First-principles data

Task: estimate the BEEF-vdW on rescaled rev-vdW-DF2 geometries result for As in place of one Ir atom 0.3 Å below the Al/Ir-terminated IrAl(110) surface (As relaxes off the site) (remark: the same calculation in rev-vdW-DF2 missed its lab check on pure metals).
Answer: substitution energy (As taken from gaseous AsH3 minus 3/2 H2, Ir returned to solid Ir) 0.27 eV and segregation energy (from the like site 4.4 Å deep, negative if this site is favored) -2.63 eV

Q: What does B2GP-PLYP-D3(BJ)//ωB97X-D3(BJ) give for the gas-phase electron-impact dissociative ionization e + IrH(CO)4 → IrH(CO)3⁺ + CO + 2e (remark: not checked against measurements)?
A: The thermochemical threshold energy at 0 K is 10.01 eV.

Task: estimate the HSE06 on r2SCAN geometries result for an O atom (bonded to 1 In, 1 Ga and 2 Zn; 3.26 Å from the defect) at an O vacancy (charge +2; the missing O was bonded to 3 In and 1 Zn; nearest metals In at 2.4 Å, Zn at 2.5 Å, In at 2.6 Å, In at 2.6 Å and In at 3.4 Å) in a-In–Ga–Zn–O with cation ratio In:Ga:Zn = 2:1:1 (remark: such values missed their lab check; a learned potential made the glass).
Answer: quadrupole coupling C_Q of ¹⁷O 2.55 MHz

Q: What does ωB97M-V//ωB97X-D3(BJ) give for the gas-phase dissociative electron attachment e⁻ + MoCl2Br3 → MoCl2Br2 + Br⁻ (remark: not checked against measurements)?
A: The thermochemical threshold energy at 0 K is -2.26 eV.

Task: estimate the r2SCAN-D4//ωB97X-D3(BJ) result for the gas-phase electron-impact dissociative ionization e + AlBr3(CO) → AlBr3⁺ + CO + 2e (remark: not checked against measurements).
Answer: thermochemical threshold energy at 0 K 10.79 eV

Q: What does HSE06 give for the nitrogen interstitial (N_i) in ceria (CeO2) (Fm-3m) (with the pure elements as reservoirs) (remark: a lower state may be missing; not checked against measurements)?
A: The formation energy with Fermi level in mid gap is 3.40 eV, the most stable charge with Fermi level in mid gap is 2 e, the formation energy with Fermi level at valence band top (charge +3) is -1.58 eV, the formation energy with Fermi level at valence band top (charge +2) is -0.23 eV, the formation energy with Fermi level at valence band top (charge +1) is 1.70 eV and the formation energy with Fermi level at valence band top (charge -1) is 6.71 eV.

Q: What does r2SCAN give for half-Heusler MgNiSb (r2SCAN structure)?
A: The product ρλ of resistivity and mean free path (constant mean free path) is 10.5 ×10⁻¹⁶ Ω m².

Task: estimate the r2SCAN result for O-site Cl in amorphous In-Zn mixed oxide ([In]:[Zn] = 5:1) (at an O site originally bonded to In at 2.04 Å, In at 2.07 Å, In at 2.11 Å) (remark: a learned potential made the glass; not checked against measurements; one site in one model).
Answer: reaction energy of filling the O vacancy (negative if favourable) (from ½Cl2, charge 0 when empty and +1 when filled, Fermi level at the conduction band minimum) -2.37 eV and reaction energy of filling the O vacancy (negative if favourable) (from ½Cl2, charge +2 when empty and +1 when filled, Fermi level at the conduction band minimum) -1.83 eV

Q: What does PBE0-D3(BJ)//ωB97X-D3(BJ) give for gaseous W(NO)⁺ (quintet, cation of: nitrosyltungsten) (remark: the singlet is spin-contaminated, so the true gap may differ much; a ground state's spin is unsure)?
A: The electronic energy of the singlet relative to the quintet is 0.43 eV.

Task: estimate the PBEsol ΔSCF on r2SCAN+rVV10 geometries result for an F atom (bonded to Ir of the surface; one of 2 alike) of reacted SF4 (split into F2OS (with O from the slab, on Ir) and 2 × F (on Ir)) on Ir(111)-(2×2) with 0.25 ML of O in fcc sites (coverage 0.98 per nm²) (remark: its lab check passed, but had no case like this; other products may be lower).
Answer: core-level F 1s binding energy (from the Fermi level, calibrated to one measured line) 682.05 eV

Task: estimate the HSE06 result for interstitial H atom in the vicinity of the a-HfO2/a-InGa3Zn2O8 interface (4.9 Å into the amorphous InGa3Zn2O8 from interface 1, bonded to 1 O at charge +1, bonded to 1 Ga + 1 Zn at charge -1, Fermi level at the VBM of amorphous InGa3Zn2O8, against H2 molecules) (remark: one site in one model; its depth differs with its charge; not checked against measurements).
Answer: formation energy (charge +1) -3.55 eV

Task: estimate the ωB97M-V//ωB97X-D3(BJ) result for gaseous CH2ClI (name: chloroiodomethane) (remark: not checked against measurements; spin-contaminated).
Answer: anion vertical detachment energy (the anion is in loosely held pieces) 3.20 eV